DFT results

compound & system & method & lowest Wiberg bond order from Y to the ligand's O & highest Wiberg bond order from Y to the ligand's O & lowest Wiberg bond order from Y to the ligand's OH & highest Wiberg bond order from Y to the ligand's OH & lowest Wiberg bond order from Y to water & highest Wiberg bond order from Y to water \\
\hline
aqueous species Y(HO$_2$)$_2$(H$_2$O)$_5$⁺ & distorted tricapped trigonal prismatic, singlet, ligand bound by 2 O and 2 OH, protonated at coordinated O ×2; ligand, in any protonation state: peroxide & ωB97M-V/SMD//B3LYP-D4 with no outer waters & 0.39 & 0.47 & 0.25 & 0.27 & 0.21 & 0.30 \\